[PET-MAD, on structures that it relaxed and DFT didn't] tetragonal TaPd5Te2(001) surface (I4/mmm, #139) (remark: on (001), S next to Te, H to Pd and Te): energy of H2S's fragments side by side by a learned potential, which relaxed the structures = 1.40 eV